Computed values

Formula & System & Method & Remark & Shift of the mean binding-energy separation E$_B$(O 1s) − E$_B$(Ga 2p) from its crystalline β-Ga$_2$O$_3$ value, mean of 8 quenched samples [eV] & ΔΔE_B(O 1s − Ga 2p), site mean, relative to crystalline β-Ga$_2$O$_3$, minimum of 8 quenched samples [eV] & ΔΔE_B(O 1s − Ga 2p), atom-averaged, relative to crystalline β-Ga$_2$O$_3$, highest of 8 quenched samples [eV] & 1-standard-deviation spread of the change in the mean oxygen 1s minus gallium 2p binding energy difference over 8 quenched samples [eV] & Change in the mean O 1s − Zn 2p binding-energy difference relative to crystalline ZnO, mean over 8 quenched samples [eV] & Δ⟨BE(O 1s) − BE(Zn 2p)⟩ vs crystalline ZnO, min over 8 quenched samples [eV] \\
\hline
amorphous Ga-Zn oxide (Ga:Zn = 1:1) & defect-free & LAK ΔSCF on r2SCAN geometries & such values missed their lab check; a learned potential made the glass & -0.09 & -0.17 & -0.01 & 0.06 & -0.15 & -0.28 \\